## BaPdNiAs2 [I-4m2, No. 119]
RPBE results
density of states within about 0.2 eV of the Fermi energy: 0.760 states/eV per atom

## TaNbN2 [Imm2], +2.4% biaxial strain in the (001) plane
GGA-PBEsol results
density of states within about 0.2 eV of the Fermi energy: 0.055 states/eV per atom
energy difference ΔE with respect to the unstrained lattice: 28.03 meV per atom
average in-plane normal stress (+ tensile, − compressive): 17.29 GPa

## CuO (cupric oxide) [P42/mmc, No. 131], (001) biaxial strain, ε = +0.8%
GGA-PBE results
density of states within about 0.2 eV of the Fermi energy: 0.552 states/eV per atom
Fermi velocity averaged over the Fermi surface: 3.004 10⁵ m/s
energy difference ΔE with respect to the unstrained lattice: 0.349 meV per atom
average in-plane normal stress (+ tensile, − compressive): 1.444 GPa

## PbGeCTe, 2D sheet, under an in-plane biaxial strain of +1%
LDA results
density of states within about 0.2 eV of the Fermi energy: 0.214 states/eV per atom
energy difference ΔE with respect to the unstrained lattice: 3.608 meV per atom
mean normal membrane stress (tension positive): 2.505 N/m

## ordered Sn0.5Ge0.5 [R3m, No. 160], (0001) biaxial strain, ε = +3%
GGA-PBEsol results
density of states within about 0.2 eV of the Fermi energy: 0.182 states/eV per atom
average in-plane normal stress (+ tensile, − compressive): 2.606 GPa

## KBiNb2O6 [P4/mmm, No. 123]
GGA-PBEsol results
density of states within about 0.2 eV of the Fermi energy: 0.435 states/eV per atom

## Pt2GeSi [Pmn21], +1% biaxial strain in the (010) plane
revPBE results
density of states within about 0.2 eV of the Fermi energy: 0.254 states/eV per atom

## PtNi5Al2 [R-3m, No. 166]
GGA-PBE results
remark: doubtful
density of states within about 0.2 eV of the Fermi energy: 0.770 states/eV per atom